Calculated properties

gaseous SiF3(SH), name: trifluoro(sulfanyl)silane
functional: ωB97M-V//ωB97X-D3(BJ)
S 3p weight in the hole orbital created by vertical ionization: 92 %
rms radius of the hole orbital for vertical ionization: 1.3 Å

gaseous HfH3(SH), name: trihydrido(sulfanyl)hafnium
functional: ωB97M-V//ωB97X-D3(BJ)
S 3p weight in the hole orbital created by vertical ionization: 81 %
H 1s weight in the hole orbital created by vertical ionization: 11 %
Hf 5d weight in the hole orbital created by vertical ionization: 6 %
rms radius of the hole orbital for vertical ionization: 1.6 Å

gaseous Ta(SH)5, name: pentakis(sulfanyl)tantalum
functional: ωB97M-V//ωB97X-D3(BJ)
S 3p weight in the hole orbital created by vertical ionization: 98 %
rms radius of the hole orbital for vertical ionization: 2.6 Å

gaseous Zn(SMe)2, name: bis(methanethiolato)zinc
functional: ωB97M-V//ωB97X-D3(BJ)
S 3p weight in the hole orbital created by vertical ionization: 91 %
H 1s weight in the hole orbital created by vertical ionization: 5 %
rms radius of the hole orbital for vertical ionization: 1.5 Å